tetragonal Sr2TeF2 [I4/mmm], F-site vacancy, in the growth that favours it most
functional: r2SCAN with HSE06 band edges
formation energy for EF in the middle of the band gap: 0.46 eV

Ag2GaAlTe4 [I-4], F on Te's site, in the growth that favours it most
functional: r2SCAN+rVV10 with HSE06 band edges
formation energy for EF in the middle of the band gap: 2.30 eV

orthorhombic As2O5, Si-for-As substitution, site 4a at 0.12 0.03 0.28, in equilibrium with the phases into which the crystal would decompose
functional: r2SCAN with HSE06 band edges
remark: further charges may be stable
formation energy for EF in the middle of the band gap: 1.55 eV

orthorhombic thallium silver telluride (TlAgTe) [Pnma], Sr-for-Ag substitution, in the growth that favours it most
functional: r2SCAN+rVV10 with HSE06 band edges
formation energy for EF in the middle of the band gap: 1.49 eV

Sr5Ge2N6 [C2/c], interstitial Ge, in equilibrium with the phases into which the crystal would decompose
functional: r2SCAN with HSE06 band edges
remark: further charges may be stable
formation energy for EF in the middle of the band gap: 3.38 eV

BaSi2O5 [Pnma], C on O's site, site 4c at 0.34 0.25 0.04, in the growth that favours it most
functional: r2SCAN with HSE06 band edges
remark: further charges may be stable
formation energy for EF in the middle of the band gap: 4.01 eV

hexagonal GaN, Sb-for-Ga substitution, in the growth that favours it most
functional: r2SCAN with HSE06 band edges
remark: further charges may be stable
formation energy for EF in the middle of the band gap: 2.96 eV

tetragonal KNaNdTaO5 [P4/nmm], K-site vacancy, in the growth that favours it most
functional: r2SCAN with HSE06 band edges
remark: further charges may be stable
formation energy for EF in the middle of the band gap: 0.12 eV

orthorhombic magnesium mercury sulfide (Mg2HgS3) [Fdd2], S-site vacancy, site 16b at 0.01 0.08 0.88, in the growth that favours it most
functional: r2SCAN with HSE06 band edges
remark: further charges may be stable
formation energy for EF in the middle of the band gap: 1.84 eV

AlVO4 [P-1], interstitial H, in the growth that favours it most
functional: r2SCAN with HSE06 band edges
formation energy for EF in the middle of the band gap: 0.17 eV

tetragonal BaTiO3, Ni-for-Ti substitution, in the growth that favours it most
functional: r2SCAN with HSE06 band edges
remark: further charges may be stable; By its imaginary polar vibration the perfect crystal would distort at 0 K, and these numbers are for the undistorted form
formation energy for EF in the middle of the band gap: 0.09 eV

monoclinic Cu2CdGeSeS3 [Cm], Li-for-Cd substitution, in the growth that favours it most
functional: r2SCAN with HSE06 band edges
formation energy for EF in the middle of the band gap: 0.22 eV